{"compound": "Ge2NPO", "space_group": "Cc", "system": "+3.6% biaxial strain in the (001) plane", "method": "DFT-PBEsol", "maximum distance from P to its first-shell neighbors [angstrom]": 2.324, "strain perpendicular to the (001) plane [%]": -0.670}
{"compound": "zinc-blende GeSi", "method": "B3LYP", "calculated energy band gap [eV]": 1.8, "lab value": "Si0.5Ge0.5 (alloy, amorphous): optical gap 1.43 eV (film, hydrogenated a-Si,Ge:H, about 50 at.% Ge, magnetron sputtered, Tauc plot)"}